Simulation summary

C14 VBe2 by DFT (r2SCAN) → share of sunlight that a flat surface absorbs 39 %, plasmonic quality −ε1/ε2 at 250 nm 0.29, reflectance at 250 nm 44 %, contrast of the reflectance between polarisations at 250 nm 6 points